Calculated properties

Task: estimate the LDA result for neutral interstitial P in Ta2BP (space group #194) (32-atom supercell, referenced to the pure elements) (remark: doubtful: it includes the strain energy of another functional's geometry).
Answer: defect formation enthalpy ΔHf 2.46 eV

Task: estimate the GAM result for Au4Mn3 (space group #139) (remark: not the ground state; doubtful: it includes the strain energy of another functional's geometry).
Answer: ΔHf -0.04 eV per atom

Task: estimate the HSE12s result for the (010) surface of Sc2Te3 (space group P21/m) (4.1 Å film).
Answer: calculated bandgap energy 2.09 eV

Task: estimate the r²SCAN result for Zn5Pt5La2 (space group #47).
Answer: unit-cell parameter a 4.270 Å, unit cell dimension b 5.366 Å and unit-cell edge length c 9.513 Å

Task: estimate the optPBE-vdW result for the (110) facet of BiTeS (space group #12) (12.3 Å slab).
Answer: work function Φ 4.64 eV

Task: estimate the HSE result for the (010) surface of CsTlCu2Cl4 (space group I222) (11.9 Å film).
Answer: electron affinity 2.37 eV

Task: estimate the r²SCAN result for Na substituting for Hf (site 2 of 2) in WZr2Hf2C5 (space group #160) (sublattice concentration 1/6).
Answer: unit-cell parameter a 3.262 Å, unit-cell edge length c 40.03 Å, average distance from the dopant site to its 6 nearest neighbors 2.447 Å and atomic volume change ΔΩ/Ω0 0.825 %

Task: estimate the HSE result for a (10-11) film of Ir3Sn4 (about 7 Å thick, with Si for the outermost Sn) (remark: doubtful).
Answer: density of states N(E) averaged over approximately EF ± 0.2 eV 0.213 states/eV per atom

Task: estimate the LDA result for the (11-20) facet of In2Cd2O5 (space group #160) (3.5 Å slab) (remark: doubtful: it includes the strain energy of another functional's geometry).
Answer: surface energy 0.91 J/m^2

Task: estimate the r²SCAN+SOC result for neutral antisite Ca on the La sublattice in Pt4LaCa (space group #216) (cell size N_atoms = 24).
Answer: density of states N(E) averaged over approximately EF ± 0.4 eV 0.581 states/eV per atom

Q: What does GGA-PBEsol give for In5MgO8 (space group #216)?
A: The ΔHf is -1.75 eV per atom.

Task: estimate the GGA-PBEsol result for P substituting for Se (site 3 of 3) in La6GeSe5 (space group #12) (sublattice concentration 1/15).
Answer: density of states N(E) averaged over approximately EF ± 0.4 eV 0.477 states/eV per atom

Q: What does MS-PBEl give for AlPdMgBa (space group #160)?
A: The density of states N(E) averaged over approximately EF ± 0.4 eV is 0.708 states/eV per atom.

Q: What does GGA-PBEsol give for Ru2Ni6InSi15 (space group Cm)?
A: The density of states N(E) averaged over approximately EF ± 0.4 eV is 0.266 states/eV per atom.

Task: estimate the GGA-PBEsol result for Sn substituting for Si in CoNi3Si8 (space group Fmmm) (1 in 16).
Answer: substitutional energy 1.48 eV

Q: What does optB88-vdW give for the (110) facet of AlAu3Mn2 (space group #99) (4.8 Å slab)?
A: The net magnetization is 1.41 μB per atom.

Task: estimate the AM05 result for a neutral Cd vacancy defect (site 2 of 2) in ordered Cd0.5Hg0.25Zn0.25S (space group #1) (32-atom supercell, referenced to the pure elements) (remark: doubtful: it includes the strain energy of another functional's geometry).
Answer: defect formation enthalpy ΔHf 3.78 eV

Task: estimate the GGA-PBEsol result for the (100) facet of ZnTi8Sb2 (space group #12) (13.5 Å slab).
Answer: work function Φ 4.14 eV

Task: estimate the GGA-PBEsol result for the (101) facet of tetragonal Ba122 (space group #139) (3.7 Å slab).
Answer: net magnetization 0.89 μB per atom

Task: estimate the GGA-PBEsol result for W substituting for Mo (next to 4 Se and 2 Te) in a sheet of VMo2Se5Te (sublattice concentration 1/6) (remark: doubtful).
Answer: work function Φ 5.33 eV

Task: estimate the HSE12s result for AlAu2Sr2 (space group #43).
Answer: density of states N(E) averaged over approximately EF ± 0.4 eV 0.507 states/eV per atom

Q: What does r²SCAN give for a neutral Y vacancy defect in In3AgAuPdY3 (space group #143) (cell size N_atoms = 27) (remark: doubtful)?
A: The density of states N(E) averaged over approximately EF ± 0.4 eV is 0.488 states/eV per atom.

Task: estimate the r²SCAN result for Ga5InP4As2 (space group #6).
Answer: unit-cell parameter a 6.868 Å, unit cell dimension b 3.951 Å and unit-cell edge length c 9.689 Å

Task: estimate the HSE result for N substituting for C (3-fold site) in Cr2Y2C3 (space group #12) (sublattice concentration 1/12).
Answer: substitutional energy -1.33 eV